Computed values

Task: estimate the PBEsol result for a (001)-oriented surface of YZr₅Zn₆ intermetallic (Immm) (d_slab = 14.1 Å).
Answer: γ_surf 1.85 J/m^2

Task: estimate the HSE06 result for the (11-20) surface of RbNiBr3 (P63/mmc) (10.9 Å film) (remark: not the ground state).
Answer: γ_surf 0.13 J/m^2

Q: What does OFR2 give for a (010)-oriented surface of ZrRhGe (zirconium rhodium germanide) (Pnma) (d_slab = 8.0 Å) (remark: doubtful: it includes the strain energy of another functional's geometry)?
A: The γ_surf is 2.18 J/m^2.

Q: What does PBEsol give for a (100)-oriented surface of CaIrSn₃ intermetallic (I4mm) (d_slab = 7.1 Å) (remark: doubtful: the cells may differ in a second way, such as a distortion that only some of them made, so their differences needn't come from the stated change)?
A: The γ_surf is 0.78 J/m^2.